Relaxed structures from a DFT study of Be on Ga's site at the As core of the perfect 60° dislocation in GaAs (F-43m)

They can include metastable forms and reference structures, such as a clean host or a free molecule. Learned potentials proposed many of the starting structures, and made any amorphous part.

The defect in the dipole's cell (As288BeGa287), relaxed in r2SCAN:
576
Lattice="18.9511 -19.7375 -0.8986 22.6495 19.7375 0.508 0 0 16.0337" pbc="T T T"
As 24.822 -0.433 -0.229
As 23.014 -3.71 0.009
Ga 18.329 -2.878 -0.008
Ga 25.321 -2.871 0.013
Ga 23.183 -6.175 0.139
As 16.089 -3.751 0.077
As 20.655 -16.863 0.21
Ga 23.04 -16.036 0.198
As 23.197 -13.566 0.235
Ga 25.564 -12.781 0.244
As 25.611 -10.284 0.228
Ga 20.932 -9.456 0.221
As 20.875 -6.993 0.16
As 27.959 -6.923 0.205
Ga 16.266 -6.191 0.219
As 30.338 -3.436 0.189
Ga 16.128 -16.036 0.269
As 16.28 -13.581 0.329
Ga 18.586 -12.743 0.266
As 18.627 -10.286 0.267
Ga 27.956 -9.445 0.267
Ga 30.301 -5.994 0.271
As 11.077 -0.627 0.332
Ga 14.071 -9.475 0.386
As 14.009 -7.053 0.388
Ga 11.619 -2.992 0.403
As 11.786 -10.285 0.514
Ga 32.878 -2.739 0.495
Ga 9.47 -6.352 0.619
As 7.161 -7.047 0.727
As 9.451 -3.971 0.742
As 40.439 -0.437 0.663
As 33.505 -0.318 0.741
Ga 35.918 0.445 0.696
As 36.464 2.869 0.841
Ga 5.177 -2.853 0.875
Ga 8.159 0.312 1.02
Ga 1.218 0.437 1.04
Ga 32.141 3.971 1.01
Ga 34.447 7.046 0.964
As 5.72 -0.443 1.067
As 8.825 2.737 1.133
As 29.904 3.11 1.148
As 32.133 6.359 1.064
As 11.314 5.998 1.246
Ga 27.563 7.077 1.243
Ga 29.815 10.285 1.166
Ga 11.345 3.44 1.257
Ga 13.645 6.919 1.324
As 13.657 9.443 1.274
As 27.523 9.496 1.26
Ga 16 10.269 1.348
Ga 25.334 13.592 1.342
Ga 25.445 3.742 1.415
As 18.401 6.15 1.406
As 25.314 6.188 1.355
Ga 20.707 6.98 1.404
As 20.668 9.442 1.377
Ga 22.973 10.281 1.353
As 23.029 12.737 1.382
As 16.065 12.759 1.354
Ga 18.425 13.556 1.397
As 25.508 16.041 1.423
As 14.428 -0.541 1.526
As 16.244 2.833 1.457
As 23.209 2.859 1.505
Ga 18.546 3.683 1.49
As 18.626 16.021 1.46
Ga 21.003 16.864 1.466
As 21.36 -0.441 1.748
Ga 16.659 0.384 1.662
Ga 23.618 0.419 1.732
As 28.275 -0.357 1.774
As 19.514 -3.716 2.019
Ga 21.792 -2.883 1.982
As 26.604 -3.658 2.061
Ga 14.919 -2.92 2.061
Ga 28.95 -2.772 2.121
Ga 30.27 0.904 2.075
Ga 19.546 -16.028 2.222
Ga 22.049 -12.74 2.24
As 22.097 -10.272 2.228
Ga 24.429 -9.46 2.222
As 17.42 -7.012 2.224
As 24.391 -6.981 2.159
Ga 19.699 -6.172 2.156
Ga 26.718 -6.139 2.184
As 17.207 -16.884 2.261
As 19.716 -13.567 2.263
Ga 15.185 -12.728 2.347
As 29.119 -10.32 2.292
Ga 17.487 -9.46 2.275
As 31.477 -6.888 2.307
As 15.201 -10.293 2.376
Ga 12.865 -6.252 2.406
As 12.732 -3.84 2.386
Ga 10.64 -9.513 2.54
Ga 33.855 -6.123 2.454
As 34.017 -3.638 2.507
As 10.609 -7.114 2.596
Ga 36.455 -2.863 2.57
As 36.977 -0.432 2.688
Ga 39.362 0.419 2.676
Ga 6.076 -6.204 2.756
Ga 8.459 -3.086 2.796
Ga 32.575 0.73 2.789
As 6.158 -3.776 2.861
Ga 35.466 3.791 2.865
As 35.542 6.214 2.947
As 2.278 -0.416 3.047
As 33.175 3.086 2.983
As 9.039 -0.719 3.086
Ga 4.662 0.431 3.068
As 5.213 2.86 3.107
Ga 7.663 3.612 3.131
Ga 30.998 7.118 3.091
As 30.966 9.519 3.148
Ga 28.763 3.905 3.169
As 7.764 6.107 3.161
As 28.719 6.312 3.23
Ga 10.141 6.885 3.229
As 12.664 2.705 3.302
As 24.113 9.455 3.349
Ga 12.487 10.317 3.257
Ga 26.394 10.307 3.28
As 26.427 12.742 3.331
Ga 13.139 0.236 3.415
As 26.598 2.914 3.425
Ga 14.981 3.634 3.42
As 14.876 6.121 3.352
As 21.881 6.158 3.413
Ga 17.202 6.964 3.397
Ga 24.16 7.006 3.363
As 17.179 9.442 3.361
Ga 19.507 10.263 3.381
As 19.573 12.729 3.4
Ga 21.903 13.565 3.396
Ga 24.439 16.89 3.442
As 19.762 2.856 3.519
Ga 22.036 3.702 3.493
As 22.102 16.022 3.463
As 17.89 -0.445 3.715
Ga 20.153 0.409 3.71
Ga 27.044 0.497 3.725
As 24.823 -0.434 3.779
As 23.014 -3.711 4.017
Ga 18.328 -2.878 3.999
Ga 25.321 -2.872 4.021
Ga 23.184 -6.176 4.147
As 16.089 -3.751 4.085
As 20.653 -16.863 4.221
Ga 23.037 -16.032 4.217
As 23.196 -13.563 4.246
As 25.611 -10.279 4.239
Ga 20.933 -9.457 4.23
As 20.875 -6.994 4.168
As 27.959 -6.922 4.213
Ga 16.265 -6.191 4.227
As 30.338 -3.435 4.197
Ga 16.129 -16.037 4.278
As 16.28 -13.582 4.337
Ga 25.561 -12.773 4.262
Ga 18.587 -12.744 4.275
As 18.627 -10.287 4.275
Ga 27.956 -9.443 4.278
Ga 30.301 -5.993 4.28
Ga 14.069 -9.474 4.394
As 14.007 -7.051 4.395
Ga 11.639 -3.011 4.419
As 11.13 -0.639 4.384
As 11.784 -10.282 4.523
Ga 32.879 -2.739 4.504
Ga 9.475 -6.362 4.632
As 7.163 -7.048 4.737
As 40.432 -0.437 4.675
As 33.508 -0.318 4.749
Ga 35.92 0.444 4.704
As 9.466 -3.981 4.761
As 36.465 2.868 4.849
Ga 5.176 -2.855 4.892
Ga 32.141 3.971 5.019
Ga 34.446 7.049 4.972
As 5.71 -0.44 5.084
Ga 8.137 0.33 5.083
Ga 1.207 0.439 5.058
As 8.825 2.743 5.15
As 32.133 6.36 5.072
As 29.904 3.111 5.156
Ga 29.816 10.284 5.175
Ga 11.355 3.446 5.271
As 11.315 6 5.257
Ga 13.648 6.92 5.334
Ga 27.563 7.076 5.252
As 13.657 9.444 5.283
As 27.523 9.496 5.269
Ga 25.445 3.742 5.423
As 18.403 6.151 5.415
As 25.314 6.187 5.364
Ga 20.709 6.981 5.412
As 20.669 9.443 5.386
Ga 16.001 10.27 5.357
Ga 22.973 10.281 5.361
As 23.029 12.738 5.391
As 16.065 12.759 5.363
Ga 18.425 13.556 5.407
Ga 25.334 13.59 5.352
As 25.507 16.041 5.434
As 14.439 -0.54 5.545
As 16.249 2.834 5.469
As 23.209 2.859 5.514
Ga 18.551 3.684 5.499
As 18.625 16.021 5.469
Ga 21.001 16.863 5.477
Ga 16.669 0.386 5.674
Ga 23.618 0.42 5.74
As 21.361 -0.441 5.755
As 28.275 -0.357 5.782
As 19.514 -3.716 6.026
Ga 21.792 -2.883 5.99
As 26.604 -3.658 6.07
Ga 14.925 -2.922 6.073
Ga 28.95 -2.772 6.129
Ga 30.27 0.905 6.082
Ga 19.546 -16.027 6.234
As 22.097 -10.272 6.238
Ga 24.429 -9.46 6.235
As 17.42 -7.013 6.232
As 24.391 -6.981 6.168
Ga 19.699 -6.172 6.163
Ga 26.718 -6.139 6.193
As 17.206 -16.884 6.27
As 19.716 -13.567 6.273
Ga 22.049 -12.741 6.253
As 29.119 -10.32 6.301
Ga 17.487 -9.46 6.283
As 31.477 -6.887 6.316
Ga 15.185 -12.728 6.354
As 15.201 -10.293 6.382
Ga 12.869 -6.256 6.419
As 12.741 -3.844 6.408
Ga 33.855 -6.123 6.463
As 34.017 -3.637 6.515
Ga 10.64 -9.511 6.552
As 10.611 -7.112 6.614
Ga 36.455 -2.863 6.58
As 36.976 -0.432 6.699
Ga 39.362 0.419 6.69
Ga 6.077 -6.202 6.766
Ga 8.466 -3.084 6.811
Ga 32.575 0.73 6.796
As 6.163 -3.774 6.874
Ga 35.466 3.791 6.872
As 33.175 3.086 6.991
As 35.542 6.214 6.954
As 9.038 -0.719 7.125
As 2.278 -0.416 7.058
Ga 4.66 0.432 7.095
As 5.214 2.86 7.121
Ga 30.999 7.119 7.1
Ga 7.665 3.61 7.159
Ga 28.763 3.906 7.178
As 7.764 6.106 7.173
As 28.719 6.313 7.239
Ga 10.141 6.886 7.243
As 30.966 9.519 7.158
As 12.664 2.707 7.316
Ga 12.487 10.317 7.266
Ga 26.395 10.308 7.289
As 26.428 12.743 7.34
Ga 13.138 0.236 7.429
As 26.598 2.914 7.434
Ga 14.982 3.634 7.43
As 14.876 6.122 7.362
As 21.881 6.159 7.422
Ga 17.203 6.964 7.406
Ga 24.16 7.007 7.372
As 17.179 9.443 7.37
As 24.113 9.456 7.358
Ga 19.508 10.263 7.39
As 19.573 12.729 7.408
Ga 21.903 13.565 7.405
As 19.763 2.856 7.53
Ga 22.037 3.702 7.503
As 22.102 16.023 7.473
Ga 24.439 16.89 7.455
As 17.895 -0.444 7.726
Ga 20.157 0.409 7.719
Ga 27.044 0.497 7.734
As 24.822 -0.433 7.788
As 23.013 -3.709 8.025
Ga 18.331 -2.878 8.009
Ga 25.321 -2.871 8.029
As 16.093 -3.752 8.097
As 20.655 -16.863 8.231
Ga 23.041 -16.036 8.236
As 25.611 -10.285 8.25
Ga 20.932 -9.456 8.239
As 20.875 -6.993 8.177
As 27.959 -6.922 8.222
Ga 16.268 -6.192 8.236
Ga 23.183 -6.175 8.155
As 30.337 -3.435 8.206
Ga 16.128 -16.036 8.286
As 16.279 -13.581 8.345
As 23.197 -13.566 8.257
Ga 25.565 -12.782 8.279
Ga 18.586 -12.743 8.284
As 18.626 -10.286 8.283
Ga 27.955 -9.444 8.288
Ga 30.3 -5.994 8.289
Ga 14.071 -9.477 8.402
As 14.011 -7.055 8.405
Ga 11.638 -3.006 8.436
As 11.134 -0.632 8.415
As 11.787 -10.286 8.531
Ga 32.878 -2.739 8.512
Ga 9.473 -6.347 8.648
As 7.164 -7.044 8.748
As 40.439 -0.437 8.686
Ga 35.917 0.445 8.713
As 9.462 -3.965 8.788
As 33.505 -0.318 8.757
Ga 5.18 -2.849 8.907
As 36.464 2.869 8.857
Ga 32.141 3.97 9.027
Ga 34.447 7.046 8.98
As 5.72 -0.439 9.098
Ga 1.218 0.437 9.076
As 32.134 6.359 9.081
Ga 8.168 0.304 9.155
As 8.828 2.734 9.167
As 29.904 3.11 9.164
Ga 29.817 10.287 9.184
Ga 11.346 3.443 9.284
As 11.314 5.999 9.268
Ga 13.646 6.92 9.343
Ga 27.564 7.078 9.261
As 13.657 9.444 9.292
As 27.525 9.498 9.278
Ga 25.446 3.743 9.432
As 18.402 6.151 9.425
As 25.314 6.188 9.372
Ga 20.708 6.981 9.421
As 20.669 9.443 9.394
Ga 16 10.27 9.366
Ga 22.973 10.282 9.37
As 23.03 12.738 9.4
As 16.065 12.759 9.372
Ga 18.426 13.557 9.416
Ga 25.335 13.593 9.361
As 25.511 16.042 9.444
As 16.246 2.834 9.48
As 23.21 2.86 9.523
Ga 18.548 3.684 9.509
As 18.626 16.021 9.478
Ga 21.003 16.864 9.488
As 14.443 -0.54 9.553
Ga 16.672 0.387 9.683
Ga 23.619 0.42 9.749
As 21.362 -0.441 9.765
As 28.275 -0.357 9.791
As 19.515 -3.716 10.036
Ga 21.793 -2.882 9.999
As 26.604 -3.657 10.078
Ga 14.924 -2.922 10.082
Ga 28.949 -2.772 10.138
Ga 30.27 0.904 10.09
Ga 19.545 -16.027 10.242
As 22.097 -10.272 10.246
Ga 24.429 -9.459 10.241
As 17.42 -7.012 10.241
As 24.39 -6.98 10.176
Ga 19.7 -6.172 10.173
Ga 26.718 -6.139 10.201
As 17.205 -16.884 10.278
As 19.715 -13.567 10.281
Ga 22.048 -12.74 10.26
As 29.119 -10.323 10.31
Ga 17.487 -9.46 10.292
As 31.477 -6.888 10.324
Ga 15.185 -12.728 10.364
As 15.201 -10.293 10.393
Ga 12.871 -6.257 10.427
As 12.741 -3.846 10.418
Ga 33.854 -6.124 10.471
As 34.017 -3.638 10.524
Ga 10.641 -9.515 10.558
As 10.614 -7.118 10.619
Ga 36.454 -2.863 10.588
As 36.974 -0.432 10.706
Ga 39.36 0.419 10.697
Ga 6.078 -6.196 10.776
Ga 8.458 -3.031 10.831
Ga 32.574 0.73 10.805
As 6.166 -3.771 10.887
Ga 35.466 3.791 10.881
As 33.174 3.086 11
As 35.542 6.213 10.963
As 2.299 -0.417 11.073
Ga 4.699 0.414 11.136
As 5.223 2.852 11.13
Ga 30.999 7.118 11.108
Ga 7.688 3.581 11.202
Ga 28.763 3.905 11.186
As 7.768 6.087 11.187
As 28.719 6.312 11.247
As 30.967 9.518 11.166
As 8.935 -0.67 11.266
As 12.652 2.707 11.329
Ga 10.138 6.881 11.255
Ga 12.486 10.315 11.275
Ga 26.395 10.31 11.298
As 26.43 12.744 11.349
Ga 13.119 0.237 11.423
As 26.599 2.914 11.442
Ga 14.971 3.632 11.44
As 14.874 6.12 11.371
As 21.881 6.159 11.43
Ga 17.2 6.963 11.415
Ga 24.161 7.008 11.38
As 17.178 9.442 11.379
As 24.114 9.457 11.367
Ga 19.507 10.263 11.398
As 19.574 12.729 11.417
Ga 21.904 13.566 11.414
As 19.762 2.857 11.538
Ga 22.037 3.702 11.511
As 22.106 16.023 11.482
Ga 24.444 16.893 11.466
As 17.894 -0.444 11.736
Ga 20.155 0.409 11.728
Ga 27.044 0.497 11.743
As 24.823 -0.433 11.797
As 23.014 -3.709 12.034
Ga 18.33 -2.878 12.018
Ga 25.321 -2.871 12.038
As 16.091 -3.751 12.106
As 20.655 -16.864 12.238
Ga 23.043 -16.037 12.234
Ga 20.932 -9.455 12.247
As 20.875 -6.993 12.186
As 27.959 -6.922 12.23
Ga 16.267 -6.19 12.245
Ga 23.183 -6.175 12.164
As 30.337 -3.435 12.214
Ga 16.128 -16.036 12.295
As 23.198 -13.566 12.263
Ga 25.565 -12.776 12.277
Ga 18.586 -12.743 12.292
As 18.627 -10.286 12.292
As 25.611 -10.281 12.255
Ga 27.955 -9.444 12.294
Ga 30.3 -5.993 12.297
As 16.28 -13.581 12.354
Ga 14.071 -9.476 12.412
As 14.01 -7.054 12.415
Ga 11.624 -2.996 12.435
As 11.113 -0.627 12.406
As 11.786 -10.285 12.54
Ga 32.878 -2.739 12.521
Ga 9.475 -6.354 12.648
As 40.435 -0.437 12.692
Ga 35.918 0.445 12.721
As 7.164 -7.048 12.754
As 9.457 -3.978 12.782
As 33.505 -0.318 12.766
Ga 5.199 -2.8 12.909
As 36.464 2.869 12.866
Ga 32.141 3.971 13.035
Ga 34.447 7.047 12.989
As 5.864 -0.422 13.1
Be 8.153 0.314 13.115
Ga 1.212 0.436 13.075
As 32.134 6.359 13.089
As 8.806 2.583 13.17
As 29.904 3.11 13.173
Ga 29.816 10.285 13.192
Ga 11.275 3.405 13.282
As 11.307 5.978 13.272
Ga 13.635 6.909 13.35
Ga 27.563 7.077 13.269
As 13.654 9.437 13.299
As 27.524 9.496 13.286
Ga 25.446 3.742 13.44
As 18.402 6.151 13.432
As 25.314 6.188 13.381
Ga 20.708 6.982 13.429
As 20.671 9.444 13.402
Ga 15.997 10.266 13.374
Ga 22.975 10.285 13.378
As 23.036 12.743 13.408
As 16.063 12.757 13.38
Ga 18.424 13.556 13.423
Ga 25.342 13.603 13.369
As 16.244 2.833 13.485
As 23.21 2.859 13.531
Ga 18.547 3.684 13.516
As 18.624 16.02 13.486
As 25.531 16.054 13.45
Ga 21.001 16.864 13.494
As 14.43 -0.538 13.556
Ga 16.66 0.384 13.69
As 21.361 -0.441 13.774
As 28.275 -0.357 13.799
Ga 23.619 0.42 13.758
As 19.515 -3.716 14.045
Ga 21.793 -2.883 14.008
As 26.604 -3.657 14.087
Ga 14.918 -2.917 14.089
Ga 28.95 -2.772 14.146
Ga 30.27 0.904 14.099
Ga 19.545 -16.027 14.247
Ga 24.429 -9.459 14.248
As 17.42 -7.012 14.25
As 24.391 -6.98 14.185
Ga 19.7 -6.172 14.181
Ga 26.718 -6.139 14.21
As 17.206 -16.884 14.286
As 19.716 -13.567 14.289
Ga 22.048 -12.74 14.265
As 22.097 -10.272 14.254
As 29.119 -10.323 14.317
Ga 17.487 -9.459 14.301
As 31.477 -6.888 14.332
Ga 15.185 -12.728 14.372
As 15.201 -10.293 14.401
Ga 12.868 -6.252 14.435
As 12.733 -3.841 14.419
Ga 33.854 -6.124 14.479
As 34.017 -3.638 14.532
Ga 10.641 -9.514 14.567
As 10.612 -7.116 14.625
Ga 36.454 -2.863 14.596
As 36.974 -0.432 14.714
Ga 39.36 0.419 14.704
Ga 6.077 -6.197 14.78
Ga 8.456 -3.035 14.818
Ga 32.574 0.73 14.814
As 6.164 -3.771 14.882
Ga 35.466 3.791 14.889
As 9.012 -0.659 15.001
As 33.175 3.086 15.008
As 35.542 6.213 14.972
As 2.299 -0.418 15.067
Ga 4.699 0.413 15.058
As 5.222 2.852 15.133
Ga 7.684 3.586 15.122
Ga 30.999 7.118 15.117
Ga 28.763 3.905 15.194
As 7.767 6.09 15.181
As 30.966 9.518 15.174
As 12.65 2.706 15.318
As 28.719 6.312 15.255
Ga 10.138 6.88 15.25
Ga 12.486 10.315 15.281
Ga 26.395 10.309 15.305
Ga 13.109 0.237 15.43
Ga 14.969 3.631 15.442
As 14.873 6.119 15.377
As 21.881 6.159 15.438
Ga 17.199 6.963 15.422
Ga 24.16 7.007 15.388
As 17.178 9.442 15.386
As 24.113 9.456 15.375
Ga 19.507 10.263 15.406
As 19.574 12.729 15.424
As 26.429 12.744 15.356
Ga 21.904 13.566 15.42
As 19.762 2.856 15.545
As 26.599 2.914 15.451
Ga 22.036 3.702 15.519
As 22.105 16.023 15.487
Ga 24.444 16.893 15.462
As 17.891 -0.445 15.741
Ga 20.153 0.409 15.736
Ga 27.044 0.497 15.751
